Calculations on an In atom (bonded to 4 O; 3.51 Å from the defect) at an O vacancy (charge 0; the missing O was bonded to 1 In and 2 Ga; nearest metals Ga at 1.5 Å, Ga at 1.7 Å, In at 2.3 Å, In at 3.5 Å and In at 3.6 Å) in amorphous In-Ga oxide (In:Ga = 1:1) with HSE06 on r²SCAN geometries (remark: such values missed their lab check, which had only other elements; a learned potential made the glass) yield a ¹¹⁵In quadrupolar coupling constant C_Q of 339 MHz. With HSE06 ΔSCF on r²SCAN+rVV10 geometries, we obtain for a Cl atom (bonded to Al, and to Ga of the surface) of intact adsorbed AlMe2Cl on clean GaAs(110) slab (coverage 0.74 per nm²) (remark: its lab check passed, but had no case like this) a binding energy Eb of the chlorine 2p3/2 level with respect to the vacuum level of the surface without adsorbates (calibrated to one measured line) of 203.98 eV. With r²SCAN+rVV10 with HSE06 band edges, we obtain for Ni on Cd's site in wurtzite CdSe (space group P63mc) (remark: spin-orbit coupling matters here, and is left out; less sure for a partly filled d or f shell; this method missed its lab check) a (+/0) CTL above the VBM of 0.25 eV and a (+/0) CTL below the CBM of 1.33 eV. Experiment gives CdSe (P63mc) a defect level above the valence band of 0.3 eV (for Ni, single donor (0/+)) and a defect level above the valence band of 0.32 eV (for Ni, donor (0/+), substitutional on cation site). With DD-r²SCAN, we obtain for a Tc atom occupying a Si lattice site (Tc_Si) in alpha-quartz SiO₂ (net spin 2 μB at charge +1 and 1 μB at charge 0) (remark: the spin is unsure) a (+/0) CTL above the VBM of 4.93 eV and a (+/0) CTL below the CBM of 5.65 eV.